Calculated properties

With SCAN+rVV10, we obtain for Hf11CdSi8 (space group #87) a density of states within about 0.4 eV of the Fermi level of 0.499 states/eV per atom.
With DFT-r2SCAN, we obtain for the (100) surface of FePt2Ni (space group I-4m2) (5.6 Å film) a mean distance to the nearest neighbour of 2.558 Å, a distance between the film's outermost nuclei of 3.734 Å and a shortest distance between two atoms of 2.509 Å.
Calculations on HfTe (space group #129) with HSE06+D3(BJ) yield a density of states within about 0.2 eV of the Fermi level of 0.517 states/eV per atom and a mean Fermi velocity of 3.798 10⁵ m/s.
Calculations on the (100) surface of BeZn3Te4 (space group I-42m) (11.9 Å film) with DFT-HSE06 yield a mean distance to the nearest neighbour of 2.488 Å, a distance between the film's outermost nuclei of 12.57 Å and a shortest distance between two atoms of 2.373 Å.
With DFT-HSE06, we obtain for V(As)^0 (next to 6 Cu and 1 Mg) in MgCuAs (space group #156) (calculated in a cell of 54 atoms) (remark: doubtful: the average over energy may be far from the value at the Fermi level itself, and can even change the other way) a density of states within about 0.4 eV of the Fermi level of 0.097 states/eV per atom.
Calculations on RbAg3CdC6N6 (space group P312) with PBEsol+D3(BJ) yield a computed widest gap near the Fermi level of 2.547 eV and a computed gap between filled and empty levels of 2.547 eV.
Calculations on Fe(In) in Cu3Au-type Pt3In (substitution level 1/8) with WC (remark: doubtful) yield a net spin moment of the cell of 4.688 μB.
Calculations on MoVTe4 (space group #164) with DFT-r2SCAN yield a largest spin moment on one atom of 1.247 μB.
With r2SCAN+rVV10, we obtain for Au(Pd) in SrCa2Pd2 (space group #127) (substitution level 1/12) a substitution energy of -0.4 eV.
With MS0, we obtain for S substituting for C in rock-salt TiC (space group Fm-3m) (1 in 27) a density of states within about 0.4 eV of the Fermi level of 0.160 states/eV per atom.
With DFT-r2SCAN, we obtain for the (11-20) surface of In5AsSb4 (space group R-3m) (8.4 Å film) a work function of 4.7 eV.
With DFT-HSE06, we obtain for Ba11SrZn12Ga4 (space group #1) a density of states within about 0.4 eV of the Fermi level of 0.699 states/eV per atom.